First-principles data

With r2SCAN+rVV10, we obtain for CaAc₂Te₇ [Cmmm] a smallest principal plasma frequency of 0.31 eV, a free-carrier plasma frequency along the direction where it is highest of 6.35 eV, a root mean square Fermi velocity of 15.05 10⁵ m/s, a ρλ figure of merit of 27.6 10⁻¹⁶ Ω m², a best-axis resistivity scaling figure of merit ρ0 × λ of 18.4 10⁻¹⁶ Ω m² and a degree of current spin polarization (negative when minority-spin dominated) of 0.0 %.

Calculations on MgOsGa₂ [P4₂/mnm] with GGA-PBE yield a smallest principal plasma frequency of 2.30 eV, a free-carrier plasma frequency along the direction where it is highest of 2.31 eV, a root mean square Fermi velocity of 2.31 10⁵ m/s, a ρλ figure of merit of 24.8 10⁻¹⁶ Ω m², a best-axis resistivity scaling figure of merit ρ0 × λ of 22.7 10⁻¹⁶ Ω m² and a ρλ figure of merit along the least favorable axis of 26.1 10⁻¹⁶ Ω m².

With r²SCAN, we obtain for Nb5B8F2 [P-3m1] a smallest principal plasma frequency of 0.45 eV, a free-carrier plasma frequency along the direction where it is highest of 6.50 eV, a root mean square Fermi velocity of 5.81 10⁵ m/s, a ρλ figure of merit of 11.4 10⁻¹⁶ Ω m², a best-axis resistivity scaling figure of merit ρ0 × λ of 7.6 10⁻¹⁶ Ω m² and a ρλ figure of merit along the least favorable axis of 705.3 10⁻¹⁶ Ω m².

With r²SCAN, we obtain for CaPdZn [Pnma] a smallest principal plasma frequency of 4.49 eV, a free-carrier plasma frequency along the direction where it is highest of 5.32 eV, a root mean square Fermi velocity of 7.06 10⁵ m/s, a ρλ figure of merit of 15.6 10⁻¹⁶ Ω m², a best-axis resistivity scaling figure of merit ρ0 × λ of 12.6 10⁻¹⁶ Ω m² and a ρλ figure of merit along the least favorable axis of 18.2 10⁻¹⁶ Ω m².